Computed values

HSE06 on r²SCAN geometries run on amorphous InGaZnO4 (cooled at 270 K/ps), In atom (neighbours O at 2.09, 2.11, 2.18, 2.20 and 2.31 Å; nearest metal Ga at 2.86 Å; 2.78 Å from the defect) at an O vacancy (charge +1; the missing O was bonded to 2 In, 1 Ga and 1 Zn; nearest metals In at 1.9 Å, Zn at 2.3 Å, In at 2.8 Å, Ga at 3.3 Å and Ga at 3.4 Å) (remark: not checked against measurements; a learned potential made the glass; it may ionize in a larger cell; this method's Ga and In couplings were 30 to 70% too small in two measured radicals; the isotropic part lacks core polarization; this form is never the stable one in HSE06) finished: Fermi contact term for ¹¹⁵In = 123 MHz, smallest-magnitude principal value of the ¹¹⁵In hyperfine tensor = 121 MHz, principal hyperfine parameter A_ii of ¹¹⁵In (second largest in magnitude) = 122 MHz, ¹¹⁵In hyperfine coupling tensor principal component (largest in magnitude) = 125 MHz